Computed values

La5InSe4 in I4/m, (100) surface, 9.7 Å film by r2SCAN -> surface energy 0.83 J/m2
Au8ZnAl2 in P-1, (100) slab, 9.0 Å film by r2SCAN (remark: doubtful: the cells may differ in a second way, such as a distortion that only some of them made, so their differences needn't come from the stated change) -> surface energy 0.89 J/m2
HfAuAl in P-6m2, (11-20) slab, 4.4 Å film by PBEsol -> surface energy 1.77 J/m2
In2Ga2S3Se3 in C2, (100) surface, 14.3 Å film by PBEsol -> surface energy 0.34 J/m2
PdPtGe in P6_3mc, (10-10) slab, 3.5 Å film by HSE06 (remark: doubtful: it includes the strain energy of another functional's geometry) -> surface energy 1.55 J/m2
SrMg2Rh in R3m, (11-20) slab, 9.2 Å film by PET-MAD-S 1.6 (machine-learned potential) -> surface energy 0.79 J/m2
Ti2TaRu6Al3 in P-3m1, (10-10) slab, 3.7 Å film by PET-OMat-S (machine-learned potential) -> surface energy 2.61 J/m2
InGaPAs in Pmm2, (100) slab, 10.1 Å film by HSE06 -> surface energy 0.62 J/m2
TiNi2Al5 in I4/mmm, (100) slab, 5.9 Å film by LDA (remark: doubtful: it includes the strain energy of another functional's geometry) -> surface energy 2.04 J/m2
Rh5Ni4 in I4/mmm, (001) slab, 5.5 Å film by HSE06 (remark: doubtful: it includes the strain energy of another functional's geometry) -> surface energy 1.96 J/m2
Pt2NiSi4 in R-3m, (11-20) surface, 3.8 Å film by r2SCAN -> surface energy 1.35 J/m2
InAl3N4 in R3m, (11-20) slab, 4.8 Å film by r2SCAN -> surface energy 2.05 J/m2
Sc2Fe2CSn2 in C2/m, (010) surface, 6.7 Å film by PBEsol -> surface energy 1.66 J/m2
Ti2CO in I4_1/amd, (110) slab, 6.0 Å film by r2SCAN -> surface energy 2.93 J/m2
TiRh5 in Cmmm, (100) slab, 3.8 Å film by r2SCAN -> surface energy 2.65 J/m2
Mg2CdHgSe4 in P3m1, (11-20) slab, 6.4 Å film by MACE-MPA-0 (machine-learned potential) -> surface energy 0.31 J/m2